Calculations on the reaction MoOF4 → MoOF3* + F* at a full inhibitor layer of aniline (bound by aniline → C6H6N* + ½ H2; 4.5 per nm²), less one molecule per cell, on pristine (100) surface of TiN (1.78 nm² cell, gas at 10 Pa) with transition-state theory on optB88-vdW//r²SCAN+rVV10 (remark: not checked against measurements; from a constrained structure, not a true saddle; with estimated vibrations) yield a base-10 logarithm of the reverse rate coefficient in s⁻¹ at 400 °C of 4.5 and a log10 of the reactive sticking coefficient at 400 °C of 0.0.
With transition-state theory on optB88-vdW//r²SCAN+rVV10, we obtain for the reaction O-H* + MoOF4 → O-MoOF3* + HF at a full inhibitor layer of bis(dimethylamino)dimethylsilane (bound by SiMe2(NMe2)2 + H* → SiC4H12N* + C2H7N; 2.1 per nm²), less one molecule per cell, on a-SiO$_2$ slab with 4.1 surface OH per nm² (1.45 nm² cell, gas at 10 Pa) (remark: not checked against measurements; one patch of a glass that a learned potential made; the reference layer relaxed to a lower form; the slab has a lower form; with estimated vibrations) a base-10 logarithm of the reverse rate coefficient in s⁻¹ at 400 °C of 11.3, an activation energy from the local Arrhenius slope for gaseous product desorption at 400 °C of 0.37 eV, a log10 k$_{des}$ (k$_{des}$ in s⁻¹) for the gaseous product at 400 °C of 12.4 and a log10 of the reactive sticking coefficient at 400 °C of -4.5.